Calculated properties

LaAg6Si2 (#123) was studied in DFT-r2SCAN, where its number of electrons in occupied 3p states per Si atom equals 3.1 and its normalized first moment of the occupied Si 3p projected density of states about EF equals -3.27 eV.
Within DFT-r2SCAN, ZrTi3N (#221) is found to have a reflectance trough wavelength of 740 nm and a reflectance at the dip of 53 %.
K2SrHgCl6 (R3) was studied in r²SCAN+rVV10, where its electron DOS effective mass equals 0.78 m₀, its electron effective density of states (Nc) at 300 K equals 1.7e+19 cm⁻³, its energy difference between the first and second conduction bands equals 2.69 eV, its hole effective mass equals 3.2 m₀, its hole DOS effective mass equals 7.5 m₀ and its effective DOS Nv (T = 300 K) equals 5.2e+20 cm⁻³.
RbTl2Zn2F7 (I4/mmm) was studied in DFT-r2SCAN, where its formation energy equals -2.47 eV per atom.
TaNb6Rh2 (C2/m) was studied in DFT-r2SCAN, where its CIELAB lightness L* equals 86, its a* coordinate in CIELAB color space equals 0.00, its CIE b* equals 7 and its CIELAB chroma C* equals 7.
Cm2O2(CN2) (#164) was studied in DFT-r2SCAN, where its calculated minimum direct band gap equals 3.42 eV.
Within DFT-r2SCAN, LaY2Ru (Cmcm) is found to have a calculated energy band gap of 0.00 eV.
FeMo2S4 (#15) was studied in DFT-r2SCAN, where its distance between the nearest molybdenum and sulfur atoms equals 2.35 angstrom and its distance between the nearest iron and sulfur atoms equals 2.39 angstrom.